Calculated properties

Formula & Symmetry & Case & Theory & Remark & Result \\
\hline
Al2PSb & Pmc21 & (010) surface, 14.2 Å film & PBEsol & - & ionization potential 4.66 eV \\
RhAuCu$_{14}$ & Amm2, no. 38 & neutral vacant Cu site (site 7 of 7), 48-atom simulation cell, with respect to the elemental phases & SevenNet-0 (machine-learned potential) & - & defect formation energy 0.93 eV \\
In$_{3}$Ga$_{4}$P$_{4}$As$_{3}$ & R3m, no. 160 & neutral In-on-As antisite (next to 1 Ga and 3 In), 42-atom simulation cell, with respect to the elemental phases & r2SCAN & - & defect formation energy 2.41 eV \\
NbPd$_{2}$ & I4/mmm, no. 139 & - & LDA & - & electronic density of states near the Fermi level (within about 0.2 eV) 0.742 states/eV per atom; mean carrier speed at the Fermi energy 3.159 10⁵ m/s \\
Rb$_{2}$PuCl$_{6}$ & P$\bar{3}$m1, no. 164 & Bi dopant on a Pu site, doped with 25% bismuth & HSE06 & - & theoretical maximum gap around the Fermi energy 2.638 eV; net magnetic moment of the simulation cell (spin only) 11 μB; largest local magnetic moment (spin contribution) 4.231 μB \\
Ba$_{5}$Bi$_{2}$O$_{2}$ & P4/mmm, no. 123 & neutral H in an interstitial position, 36-atom simulation cell, with respect to the elemental phases & r2SCAN+rVV10 & doubtful: it includes the strain energy of another functional's geometry & defect formation energy 0.35 eV \\
SrAu$_{2}$ZnSn(100) slab & I$\bar{4}$m2, no. 119 & film 11.0 angstroms in thickness & HSE06 & - & E$_{vac}$ − E$_{F}$ 3.85 eV \\
HfZrCu2Sn4 & P4mm & neutral Zr-on-Cu antisite, 32-atom cell, from the pure elements & PBEsol & doubtful & defect formation energy 0.79 eV \\
FePd$_{8}$CuNi & Cm, no. 8 & - & PBEsol & - & electronic density of states near the Fermi level (within about 0.4 eV) 1.141 states/eV per atom; near-E$_{F}$ spin polarization -30.94 %; largest local magnetic moment (spin contribution) 3.321 μB; mixing energy relative to FePd$_{8}$Cu$_{2}$ and FePd$_{8}$Ni$_{2}$ in the C2/m structure 4.124 meV atom⁻¹ \\
IrCuO$_{4}$(110) slab & I4$_{1}$md, no. 109 & film 8.8 angstroms in thickness & LDA & - & electronic density of states near the Fermi level (within about 0.2 eV) 0.628 states/eV per atom \\
Mg$_{8}$Pt$_{2}$Ni & C2/m, no. 12 & - & MACE-MPA-0 (machine-learned potential) & - & B$_{0}$ 56 GPa \\
MnPt$_{2}$Cu$_{6}$(100) slab & C2/m, no. 12 & film 15.8 angstroms in thickness & PBEsol & not the ground state & E$_{vac}$ − E$_{F}$ 4.42 eV \\
ordered ZnS$_{0.5}$Se$_{0.25}$Te$_{0.25}$ & P3m1, no. 156 & - & r2SCAN & - & theoretical maximum gap around the Fermi energy 0.845 eV; theoretical HOMO-LUMO gap 0.845 eV \\
MoCoNi(11$\bar{2}$0) slab & P3m1, no. 156 & film 3.9 angstroms in thickness & TM & - & electronic density of states near the Fermi level (within about 0.2 eV) 1.136 states/eV per atom; near-E$_{F}$ spin polarization -38.43 %; largest local magnetic moment (spin contribution) 1.610 μB \\
Sc$_{2}$CrC$_{2}$(001) slab & C2/m, no. 12 & film 5.5 angstroms in thickness & HSE06 & - & theoretical E$_{gap}$ 0.00 eV \\
Zr8Sn2C4SbAs & Imm2 & - & r2SCAN & - & cell volume per atom 17.7 Å3/atom \\
ordered GaP$_{0.4}$As$_{0.4}$Sb$_{0.2}$(100) slab & C2, no. 5 & film 8.9 angstroms in thickness & r2SCAN & - & ionization potential 4.89 eV \\
BeSe (beryllium selenide) & P4/nmm, no. 129 & neutral H in an interstitial position, 64-atom host supercell & r2SCAN+rVV10 & - & net magnetic moment of the simulation cell (spin only) 1 μB; largest local magnetic moment (spin contribution) 0.648 μB \\
Co$_{3}$Ni$_{2}$Cu$_{2}$ & R3m, no. 160 & Al dopant on a Co site (next to 9 Co and 3 Ni), doped with 16.7% aluminum & r2SCAN & - & electronic density of states near the Fermi level (within about 0.4 eV) 0.775 states/eV per atom; near-E$_{F}$ spin polarization -60.68 %; net magnetic moment of the simulation cell (spin only) 11.3 μB; largest local magnetic moment (spin contribution) 1.979 μB \\
AuAg$_{4}$ & I4/m, no. 87 & - & r2SCAN & - & a-axis length 6.481 Å; c lattice constant 4.133 Å; theoretical density 12.02 g/cm3; mean nearest-neighbour (NN) spacing 2.895 Å; shortest interatomic contact 2.895 Å \\
LiTl$_{2}$GaF$_{6}$ & P$\bar{3}$m1, no. 164 & neutral vacant Tl site, 30-atom host supercell & r2SCAN & - & theoretical maximum gap around the Fermi energy 4.400 eV; theoretical HOMO-LUMO gap 0.744 eV \\
Pd$_{3}$AuSb$_{8}$ & R$\bar{3}$, no. 148 & Bi dopant on a Sb site (next to 1 Au, 2 Pd and 1 Sb), 1/16 substitution & PET-MAD-S 1.6 (machine-learned potential) & - & substitutional energy 0.21 eV \\
PtSeTe(010) slab & P2$_{1}$/m, no. 11 & film 5.9 angstroms in thickness & PBEsol & - & E$_{vac}$ − E$_{F}$ 5.15 eV \\
Pt$_{5}$Zn$_{4}$Ga & P4/mmm, no. 123 & - & r2SCAN & doubtful: it includes the strain energy of another functional's geometry & enthalpy of formation -0.61 eV atom⁻¹ \\